DFT results

MgZn₃SnO₆ in R3m; SevenNet-l3i5 (machine-learned potential); B0 129 GPa
ordered Ga₀.₅Al₁.₅S₃ in Cm; SevenNet-0 (machine-learned potential); B0 73 GPa